{"compound": "Na4Au2PSb", "space_group": "Amm2", "method": "r²SCAN", "computed smallest direct gap [eV]": 0.547}
{"compound": "zinc-blende SiGe", "system": "[001]–[110] shear strain: +2.4%", "method": "HSE06", "computed smallest direct gap [eV]": 2.433, "energy relative to the unstrained cell [meV/atom]": 2.967, "shear stress [GPa]": 1.864}
{"compound": "MgCd7SSe7", "space_group": "P3m1", "method": "HSE06", "computed smallest direct gap [eV]": 1.678}
{"compound": "GeSi3", "space_group": "P-4m2", "system": "at 6 GPa", "method": "HSE03", "computed smallest direct gap [eV]": 0.966}
{"compound": "Hg3Mg3S5Te", "space_group": "P3m1", "system": "on the lattice of Cd3Mg3S5Te", "method": "r2SCAN0", "computed smallest direct gap [eV]": 0.955}
{"compound": "Mg2Zn2Se3Te", "space_group": "Cm", "method": "B1WC", "computed smallest direct gap [eV]": 1.608}
{"compound": "K3RbCl4", "space_group": "Cmmm", "method": "HSE06", "computed smallest direct gap [eV]": 6.325}
{"compound": "GaGe3C3N", "space_group": "Pm", "method": "PBEsol", "computed smallest direct gap [eV]": 2.427}
{"compound": "YTlPbI6", "space_group": "P312", "method": "HSE06", "computed smallest direct gap [eV]": 3.986, "hole mass (harmonic mean over directions) [m_e]": 2.130}
{"compound": "MgSc2GeO6", "space_group": "P-3m1", "method": "HSE06", "computed smallest direct gap [eV]": 0.876}
{"compound": "SnGeS2", "space_group": "Pm", "method": "LDA (VWN)", "remark": "doubtful: the gap is so narrow that the bands may be crossed or inverted", "computed smallest direct gap [eV]": 0.625}
{"compound": "2H-tungsten telluride", "system": "ε_[0001] = -0.8%, uniaxial", "method": "vdW-DF-cx", "computed smallest direct gap [eV]": 1.010}
{"compound": "Mg2Cd4S3Se3", "space_group": "P3m1", "method": "r2SCAN+D3(BJ)-ATM", "computed smallest direct gap [eV]": 1.582}
{"compound": "ZrSSe", "space_group": "P21/m", "method": "HSE06+D3", "computed smallest direct gap [eV]": 1.524, "energy relative to the P3m1 structure [meV/atom]": 0.45}
{"compound": "Be3MgSeTe3", "space_group": "R3m", "method": "HSE06", "computed smallest direct gap [eV]": 2.437}
{"compound": "Al2PAs", "space_group": "R3m", "system": "under biaxial strain of +1.5% in the (0001) plane", "method": "LDA", "computed smallest direct gap [eV]": 1.879}
{"compound": "HgHfF6", "space_group": "R-3", "method": "HSE06", "computed smallest direct gap [eV]": 6.455}
{"compound": "SrMgSe4", "space_group": "I222", "method": "HSE06", "computed smallest direct gap [eV]": 2.615}
{"compound": "Bi4S4I3Cl", "space_group": "Cm", "system": "with the lattice vectors of Bi4Se4I3Cl", "method": "HSE06+D3(BJ)", "computed smallest direct gap [eV]": 2.455}
{"compound": "Ga2BAs3", "space_group": "I-4m2", "system": "under biaxial strain of +3% in the (001) plane", "method": "GLLB-SC", "computed smallest direct gap [eV]": 0.767}
{"compound": "KNaTl2Br4", "space_group": "P2/m", "method": "rSCAN", "computed smallest direct gap [eV]": 3.395}
{"compound": "α-Bi2SeO5", "space_group": "Aem2", "system": "+1.6% uniaxial strain along [001]", "method": "HSE06+D3(BJ)", "computed smallest direct gap [eV]": 4.145}
{"compound": "GaAl3P2Sb2", "space_group": "P-4m2", "method": "r²SCAN", "computed smallest direct gap [eV]": 1.132}
{"compound": "Cs2Mg2PSb", "space_group": "P4mm", "method": "M06", "computed smallest direct gap [eV]": 2.254}